Computed values

- the reaction cyclo[CH2CH2CH2CH2CHCH]* → cyclo[CH2CH2CH2CHCHCH]* + H* on Si/Ti-terminated C54-TiSi2(131) (axes a < b < c): r2SCAN+rVV10//rev-vdW-DF2 (remark: not checked against measurements) energy of reaction with all species adsorbed separately 0.17 eV
- pristine Ir(111) surface, reaction W(CO)6 → W(CO)5* + CO* (dissociative adsorption), 1.02 nm² cell: r2SCAN+rVV10 (remark: not checked against measurements; other bonds change too) energy of the product relative to the separated reactants -3.38 eV
- reaction CuI* + Al* → AlI* + Cu* on Al/Cu-terminated η2-CuAl(001) (axes b < c < a): rev-vdW-DF2 (remark: this method puts whole depositions too far uphill) energy of reaction with all species adsorbed separately 0.44 eV
- AlH(CH3O)* → Al(CH3O)* + H* on D0₂₃-ZrAl3(110), Al-terminated: optB88-vdW//rev-vdW-DF2 (remark: this method puts whole depositions too far uphill) energy of reaction with all species adsorbed separately 0.46 eV